Computed values

| crystal | system | method | remark | result |
|---|---|---|---|---|
| SiGe (F-43m) with Be replacing 3.12% of the Ge atoms (7.3×10²⁰ cm⁻³) | ordered-alloy model without spin-orbit coupling, periodic arrangement of neutral dopant atoms, undoped bulk r2SCAN cell dimensions | TASK on r2SCAN geometries | not checked against measurements | number of free holes per dopant atom 2 |
| Si3Ge (P-4m2) with Be on 6.25% of the Ge sites (7.5×10²⁰ cm⁻³) | ordered alloy, periodic array of neutral dopants, at the undoped r2SCAN lattice, no spin-orbit coupling | HSE06 on r2SCAN geometries | not checked against measurements | number of free holes per dopant atom 2; calculated bandgap of the undoped material 0.908 eV |
| InP (F-43m) with Mn on 3.12% of the In sites (6.1×10²⁰ cm⁻³) | periodic array of neutral dopants, at the undoped r2SCAN+rVV10 lattice, site symmetry -43m, no spin-orbit coupling | TASK on r2SCAN geometries | not checked against measurements; one dopant per cell can't show mixed charge states | number of free holes per dopant atom 1 |
| F-43m phase of AlSb with Mg-for-Al substitution at 6.25% of the Al positions (doping level 1.1×10²¹ cm⁻³) | non-SOC calculation, ordered array of charge-neutral dopants, undoped r2SCAN+rVV10 cell parameters | HSE06 on r2SCAN geometries | not checked against measurements | number of free holes per dopant atom 1; calculated bandgap of the undoped material 1.738 eV |
| Si3Ge (P-4m2) with a substitutional B concentration of 1.9×10²⁰/cm³ (0.521% of Si lattice sites) | ordered alloy, neutral dopants repeated periodically, site with 4 Si neighbors, r2SCAN lattice constants of the undoped host, site symmetry -42m, SOC neglected | TASK on r2SCAN geometries | not checked against measurements; another form is close in energy, and other methods may prefer it | number of free holes per dopant atom 1 |
| GaAlAs2 (P-4m2) with Si on 6.25% of the As sites (1.4×10²¹ cm⁻³) | ordered alloy, periodic array of neutral dopants, at the undoped r2SCAN lattice, no spin-orbit coupling | LAK on r2SCAN geometries | not checked against measurements | number of free holes per dopant atom 1 |
| SiGe (F-43m) with Zn on 6.25% of the Ge sites (1.5×10²¹ cm⁻³) | ordered alloy, periodic array of neutral dopants, at the undoped r2SCAN lattice, no spin-orbit coupling | LAK on r2SCAN geometries | not checked against measurements | number of free holes per dopant atom 2 |
| F-43m phase of AlSb with Cd-for-Al substitution at 6.25% of the Al positions (doping level 1.1×10²¹ cm⁻³) | non-SOC calculation, ordered array of charge-neutral dopants, undoped r2SCAN+rVV10 cell parameters | TASK on r2SCAN geometries | not checked against measurements | number of free holes per dopant atom 1 |
| BAs (F-43m) with Zn replacing 1.56% of the B atoms (5.7×10²⁰ cm⁻³) | non-SOC calculation, ordered array of neutral impurities, host at its undoped r2SCAN lattice constants | LAK on r2SCAN geometries | not checked against measurements | number of free holes per dopant atom 1 |
| Si3Ge (P-4m2) containing 1.5×10²¹ Tl atoms/cm³ in place of 12.5% of the Ge atoms | ordered-alloy model without spin-orbit coupling, periodic arrangement of neutral dopant atoms, undoped bulk r2SCAN cell dimensions | DFT (r2SCAN) | not checked against measurements | number of free holes per dopant atom 1 |
| InSb (F-43m) with C replacing 1.56% of the Sb atoms (2.3×10²⁰ cm⁻³) | non-SOC calculation, ordered array of charge-neutral dopants, undoped r2SCAN+rVV10 cell parameters | LAK on r2SCAN geometries | not checked against measurements | number of free holes per dopant atom 1 |
| 2H-MoTe2 (space group P63/mmc) with V replacing 3.12% of the Mo atoms (4.1×10²⁰ cm⁻³) | bulk layered structure, periodically repeated neutral impurities, r2SCAN+rVV10 lattice of the pure host, spin-orbit coupling not included | TASK on r2SCAN+rVV10 geometries | not checked against measurements | number of free holes per dopant atom 1 |
| BP (F-43m) with C on 6.25% of the P sites (2.7×10²¹ cm⁻³) | periodic array of neutral dopants, at the undoped r2SCAN lattice, no spin-orbit coupling | LAK on r2SCAN geometries | not checked against measurements | number of free holes per dopant atom 1 |
| SiGe (F-43m) at 6.25% V occupancy of the Si site (1.5×10²¹ V atoms per cm³) | ordered-alloy model without spin-orbit coupling, periodic arrangement of neutral dopant atoms, undoped bulk r2SCAN cell dimensions | TASK on r2SCAN geometries | not checked against measurements; one dopant per cell can't show mixed charge states | number of free holes per dopant atom 1 |
| 2H-WS2 (space group P63/mmc) with Sb replacing 2.08% of the S atoms (7.7×10²⁰ cm⁻³) | bulk layered structure, periodically repeated neutral impurities, r2SCAN+rVV10 lattice of the pure host, spin-orbit coupling not included | r2SCAN on r2SCAN+rVV10 geometries | not checked against measurements | number of free holes per dopant atom 1 |